1. InAlN2 (space group R3m): r2SCAN+D4 conduction-band effective mass 0.16 m0
2. cubic perovskite rubidium zinc fluoride: GGA-PBEsol conduction-band effective mass 0.42 m0
3. antifluorite sodium telluride: r²SCAN conduction-band effective mass 0.24 m0
4. antifluorite rubidium sulfide (space group Fm-3m): GGA-PBE conduction-band effective mass 0.34 m0
5. Zn3MgO4 (space group P-43m): MS2 conduction-band effective mass 0.21 m0
6. calcite calcium carbonate: PBE+D3(BJ) (remark: doubtful) conduction-band effective mass 1.93 m0
7. rock-salt SrTe (space group Fm-3m), at 0.5 GPa: MS2 conduction-band effective mass 0.35 m0
8. zinc-blende InP (space group F-43m), at 4 GPa: r²SCAN conduction-band effective mass 0.09 m0 [measured: InP (F-43m) at ambient pressure: electron mass 0.077 m_e (at Γ)]
9. GaB2N2P (space group P3m1), at the lattice parameters of AlB2N2P: r²SCAN conduction-band effective mass 0.41 m0
10. rock-salt BaS (space group Fm-3m): RPBE conduction-band effective mass 0.46 m0
11. niningerite (magnesium sulfide), (001) biaxial strain, ε = +1%: MS2 conduction-band effective mass 0.36 m0
12. lithium arsenide (Li3As) (space group Fm-3m), at the lattice parameters of Li3Sb: revPBE+D3(BJ)+SOC conduction-band effective mass 0.40 m0
13. stishovite (SiO2) (space group P42/mnm): GGA-PBEsol conduction-band effective mass 0.44 m0 [measured: SiO2 (amorphous): electron mass 0.5 m_e (film, tunnelling effective mass, thermally grown thin oxide, Fowler-Nordheim tunnelling)]
14. GaInN2 (space group P3m1), (0001) biaxial strain, ε = +2.4%: LDA (VWN) conduction-band effective mass 0.05 m0
15. zinc-blende GaAs (space group F-43m): r2SCAN+rVV10 conduction-band effective mass 0.05 m0 [measured: electron mass 0.068 m_e (zincblende, 300 K)]
16. BaCuSF (space group P4/nmm): LDA+U conduction-band effective mass 0.48 m0
17. zinc-blende GaP (space group F-43m): GGA-PBE conduction-band effective mass 0.10 m0 [measured: electron mass 0.25 m_e (n-type, cyclotron mass, B along [100], pulsed-field cyclotron resonance)]
18. GaAlSb2 (space group P-4m2): GGA-PBEsol conduction-band effective mass 0.04 m0
19. zinc silicon nitride (ZnSiN2) (space group P3m1), (0001) biaxial strain, ε = -2%: PBE+D3(BJ) conduction-band effective mass 0.31 m0
20. CdBeSSe (space group P3m1): LDA conduction-band effective mass 0.14 m0
21. CuAgAl2S4 (space group I-4): LDA conduction-band effective mass 0.21 m0
22. CuAu-ordered GaAlAs2 (space group P-4m2), -0.8% uniaxial strain along [001]: GGA-PBE (remark: doubtful) conduction-band effective mass 0.08 m0
23. aluminum arsenide (AlAs), external pressure of 2 GPa: revPBE conduction-band effective mass 0.31 m0 [measured: AlAs (zinc blende, F-43m) at ambient pressure: electron mass 0.71 m_e (density-of-states)]
24. TlCl (space group Fm-3m): WC conduction-band effective mass 0.32 m0 [measured: TlCl (phase not stated): electron mass 0.551 m_e (polaron mass, at 5 K or lower, cyclotron resonance)]
25. AlYN2 (space group P3m1), (0001) plane strained biaxially by +2%, remaining dimensions unchanged: LDA conduction-band effective mass 0.25 m0
26. ZrSiC2 (space group P3m1): r²SCAN (remark: doubtful) conduction-band effective mass 0.26 m0
27. LiKTe (space group P4/nmm), external pressure of 4 GPa: GGA-PBEsol (remark: doubtful) conduction-band effective mass 0.44 m0
28. half-Heusler NiTiSi: GGA-PBE conduction-band effective mass 0.89 m0
29. YInN2 (space group R-3m): GGA-PBE conduction-band effective mass 0.35 m0
30. cubic barium fluoride: GGA-PBE conduction-band effective mass 0.48 m0
31. rock-salt strontium oxide (space group Fm-3m), (111) biaxial strain, ε = +0.5%: GGA-PBEsol conduction-band effective mass 0.50 m0 [measured: unstrained SrO (Fm-3m): electron mass 0.77 m_e (polaron, Hall mobility)]
32. cubic BAs (space group F-43m): GGA-PBEsol conduction-band effective mass 0.30 m0